DFT results

α-cristobalite SiO2(101) with 4.9 single silanols per nm², band of the O-H stretch of weakly hydrogen-bonded OH bonded to Si (the lower in wavenumber of 2 such; one mode per cell) at the reacting site before the step O-HfI3* + H → O-HfI2* + HI (earlier: HfI4 binds at O-H and loses I as HI), 1.6 nm² cell by DFT-PBEsol -> average bond length for the stretching mode 0.986 Å
SiO$_2$ over Si$_3$N$_4$, N atom (bonded to 3 Si at 1.71 to 1.76 Å; 6.6 Å from the defect's centre; 2.9 Å into the amorphous Si3N4 from the interface) at interstitial O (charge -2; 0.8 Å into the amorphous SiO2 from the interface) in a stack by r2SCAN ΔSCF on HSE06 geometries (remark: atoms' shifts narrowly missed their lab check; one small model of the interface; atoms move off their sites; not converged with the cell's size) -> N 1s core-level shift relative to the same atom in the defect-free structure -0.73 eV
Al substituting for Ru at the RuAl(110)/N-terminated TiN(111) coincidence interface, substituting on the most compressed Ru site, one antisite atom per 1.64 nm², matched at 13:21 surface cells, rotated by 11.3°, TiN strained by 1.7% and -1.2% by DFT-r2SCAN (remark: not checked against measurements; an idealized interface, with no sites tried inside the TiN) -> segregation energy from substitutional solution in the RuAl bulk (negative when the solute is bound) -0.54 eV
gaseous NbCl5(py)⁺, doublet, cation of: pentachloro(pyridine)niobium by ωB97X-D3(BJ) -> ∠(Cl–Nb–N)_max 172 °
NiN_ads → Ni_ads + N_ads on NiAl(100), Al-terminated by rev-vdW-DF2 (remark: this method puts whole depositions too far uphill) -> reaction energy for separately adsorbed reactants and products -1.00 eV
hydroxyl-terminated monoclinic HfO$_2$($\bar{1}$11) with 2.3 terminal and 2.3 bridged OH per nm², band of the bend of OH bonded to two Hf (mixed with the antisymmetric Hf-O stretch of O bonded to two Hf; the 4th highest in wavenumber of 4 such; one mode per cell) at the reacting site after the step O-H* + Hf(OMe)4 → O-Hf(OMe)3* + MeOH, 1.3 nm² cell by r2SCAN+rVV10 (remark: not checked against measurements; the product may have lower forms) -> IR band intensity per simulation cell (electric field along the surface normal) 66 km/mol
In-Ga-Zn oxide (amorphous, 2:1:1 metal atomic ratio), Ga atom (bonded to 4 O; 3.16 Å from the defect) at interstitial H (charge -1; as H on metal; nearest metals In at 1.8 Å, Ga at 1.9 Å, Ga at 2.7 Å, Ga at 3.2 Å and In at 3.2 Å) by DFT-r2SCAN (remark: not checked against measurements; a learned potential made the glass; the structure isn't a minimum in HSE06; usually not the lowest form at this charge; includes a lasting rearrangement of the glass; without the cell's charged background, about 0.2 eV higher per unit of positive charge; with the core hole its sign may differ) -> Ga 1s XPS binding energy shift (initial-state approximation) referenced to the mean of all Ga sites in the defect-free film 0.09 eV, initial-state chemical shift of the Ga 1s XPS binding energy from the same atom's defect-free value -0.14 eV
bare Ta(110) slab, N atom (in N2; bonded to N, and to 3 Ta of the surface; one of 2 alike) of reacted N2O (split into N2 (on Ta) and O (on Ta)), coverage 0.81 per nm² by RPBE ΔSCF on r2SCAN+rVV10 geometries (remark: other products may be lower) -> N 1s binding energy (referenced to the Fermi level, calibrated to one measured line) 398.11 eV
bare (111) surface of cubic bixbyite In$_2$O$_3$, F atom (in F5W; bonded to W; F-W 1.88 Å) of reacted WF6 (split into F5W (on In and O) and F (on In)), coverage 0.56 per nm² by r2SCAN on r2SCAN+rVV10 geometries (remark: other products may be lower) -> Bader charge on F in the ground state -0.62 e
calcium and tungsten co-doped HfO$_2$, antipolar orthorhombic phase (Pbca), at 3.12% and 3.12% of cation sites, respectively, stress-free, one quasi-random Hf30CaWO64 cell by DFT-r2SCAN (remark: not checked against measurements) -> shortest edge length of the pseudo-cubic unit cell 5.011 Å, intermediate pseudo-cubic cell parameter 5.069 Å, longest pseudocubic lattice parameter 5.230 Å
otherwise H-covered diamond(001)-2×1, reaction BH2* → BH* + H* (decomposition of an adsorbed fragment; the group's H moves to a surface C atom that is bonded to its site) at the two atoms of one dimer (C-BH2 and bare C), 1.01 nm² cell by transition-state theory on r2SCAN+rVV10 (remark: this method missed its lab check on barriers; the surface rearranged as it relaxed) -> log10 of the rate coefficient for crossing the barrier, in s⁻¹, at 700 °C 7.5, log10 of the rate coefficient for crossing the barrier, in s⁻¹, at 900 °C 8.5, log10 of the rate coefficient for crossing the barrier, in s⁻¹, at 1100 °C 9.2
gas-phase ligand exchange Al(CH3CH(CH3)O)(CH3)2 + GeH4 → AlH(CH3)2 + GeH3OCH(CH3)2 by ωB97X-D3(BJ) -> entropy of reaction at 298 K and 1 bar 20.0 J/(mol K), ΔZPE of reaction -1.3 kJ mol⁻¹
the aqueous cleavage of the Sc-N bond of Sc(OH)F(H2O)-NHSc(OH)2(H2O) (a cluster model of ScN) by OH⁻, 3 further explicit waters, etchant at 1 mol/L, hydrolysis by r2SCAN-D4/SMD//B3LYP-D4 (remark: this method missed its lab check; the change with temperature is unreliable; the metal has fewer neighbors than in many solids, so may react far more easily than its film; the metal may hold too few waters; ωB97M-V's barriers on metals are below measured ones; forms with a further bridge, which can be much lower, were left out) -> base-10 logarithm of the per-bond Eyring rate in s⁻¹ at 80 °C and an etchant concentration of 1 mol L⁻¹ 6.6
In-Ga-Zn oxide (amorphous, 2:3:1 metal atomic ratio), 102 O atoms, defect-free, quenched sample 8 by DFT-r2SCAN (remark: not checked against measurements; a learned potential made the glass) -> O 1s XPS binding energy shift from the all-O average (initial-state approximation, mean of the 5 sites bonded to 2 Ga and 1 Zn) 0.02 eV, mean O 1s core-level binding-energy shift in the initial-state approximation for the 9 sites bonded to 3 Ga, with respect to the mean of all O sites 0.18 eV, O 1s XPS binding energy shift from the all-O average (initial-state approximation, mean of the 13 sites bonded to 2 In and 1 Ga) -0.13 eV, O 1s XPS binding energy shift from the all-O average (initial-state approximation, mean of the 9 sites bonded to 2 In and 2 Ga) 0.08 eV, initial-state ⟨ΔE$_B$⟩ for O 1s (9 sites coordinated by 2 In, 1 Ga and 1 Zn, relative to ⟨E$_B$⟩ of all O sites) 0.11 eV, mean O 1s core-level binding-energy shift in the initial-state approximation for the 3 sites bonded to 3 In, with respect to the mean of all O sites -0.29 eV
6-cation-layer unsupported (101) slab of anatase TiO$_2$ (space group I41/amd), 2×1 cell, bare, doped with 1 Zn for Ti and 1 O vacancy per 39 Å² cell, dopants in the second cation layer by r2SCAN on r2SCAN+rVV10 geometries (remark: not checked against measurements) -> solution energy (taking up wurtzite ZnO and giving off rutile TiO2) 1.605 eV per Zn, doping-induced change in the vacuum level difference (dopant-side surface minus opposite surface) -0.32 eV
H/Ge(100)-(2×1) (1 H on each dimer atom), ordered monolayer of the alkene C8H7F9 (Ge-H* + R-CH=CH2 → Ge-CH2CH2R*, R = 1H,1H,2H,2H-perfluorohexyl), 3.13 molecules per nm², 2 per cell by rev-vdW-DF2 (remark: this kind of calculation missed its lab check; such changes were mostly too negative) -> coating-induced work function change Δφ from the vacuum level shift under flat-band conditions 0.07 eV
CMo (P$\bar{6}$m2, No. 187), Ti in solid solution, rich limits set by the pure elements or spontaneous vacancies, ignoring other compounds by optB86b-vdW on r2SCAN geometries (remark: the same calculation in r2SCAN missed its lab check) -> equilibrium activation energy Q for diffusion via Mo vacancies in the Mo-rich limit, measured from its lowest-energy site 8.87 eV, activation energy for Mo-vacancy-mediated diffusion at equilibrium under C-rich conditions, referenced to the most stable site 8.42 eV
the aqueous cleavage of the Si-Ge bond of Si(GeH3)(OH)2-GeH3 (a cluster model of SiGe) by HF, no further explicit waters, etchant at 1 mol/L, direct path with no adduct by r2SCAN-D4/SMD//B3LYP-D4 (remark: this method missed its lab check; the change with temperature is unreliable; ωB97M-V's barriers for Ge and SiGe are far above those from measured etch rates) -> base-10 logarithm of the per-bond Eyring rate in s⁻¹ at 80 °C and an etchant concentration of 1 mol L⁻¹ -8.2
Ta(CH$_3$)$_2$(NH$_2$)Cl$_2$* → Ta(CH$_3$)(NH$_2$)Cl$_2$* + CH$_3$* on TaN(10$\bar{1}$1) (ε phase, N-term.) by rev-vdW-DF2 (remark: this method missed its lab check; a bond is so stretched that an adsorbate may be little more than its pieces) -> reaction barrier measured from the adsorbed reactant 0.22 eV
amorphous gallium zinc oxide with an atomic Ga:Zn ratio of 1:1, Zn atom (bonded to 4 O at 1.92 to 2.08 Å), defect-free, quenched sample 6 by HSE06 on r2SCAN geometries (remark: such values missed their lab check; a learned potential made the glass) -> ⁶⁷Zn NQCC (C_Q) -15.8 MHz
InAlP2 (P-4m2), Rh on Al's site by r2SCAN with HSE06 band edges (remark: less sure for a partly filled d or f shell) -> (-/2-) CTL above the VBM 1.95 eV, (-/2-) CTL below the CBM 0.32 eV
3C-CSi, Be$_{\mathrm{Si}}$ defect, 3C polytype, charge -1, spin 1/2, about C3v symmetry, nucleus: Si with 4 C at 1.86 to 1.90 Å, 1.86 Å from the atom with the most spin, mean of 3 alike by DFT-HSE06 (remark: the isotropic part lacks core polarization) -> ²⁹Si isotropic hyperfine coupling constant 26.5 MHz, A$_{dip}$(²⁹Si) (A∥ = A$_{iso}$ + 2A_dip) 0.73 MHz
amorphous gallium zinc oxide with an atomic Ga:Zn ratio of 5:1, 15 O atoms (those within 4 Å of the defect) at an O vacancy (charge +2; the missing O was bonded to 3 Ga; nearest metals Ga at 2.0 Å, Ga at 2.2 Å, Ga at 2.2 Å, Ga at 3.1 Å and Ga at 3.6 Å) by DFT-r2SCAN (remark: not checked against measurements; a learned potential made the glass; without the cell's charged background, about 0.2 eV higher per unit of positive charge) -> average initial-state O 1s core-level binding energy shift relative to the same atoms in the defect-free structure 0.35 eV
monoclinic ZrO2 (P21/c), Cu on Zr's site, net spin 0 μB at charge -1 and 1 μB at charge -2 by HISS (remark: the spin is unsure; the host also self-traps holes; such values missed their lab check) -> vertical emission energy for radiative hole capture at charge state -2 0.41 eV, optical ionization energy (vertical) for hole detrapping from charge -1 2.99 eV